Calculated properties

- Sr2Pt4CuAl3 in #115, substitutional Ni on the Cu site, 1 out of 4: HSE06 hybrid DFT substitution energy 0.46 eV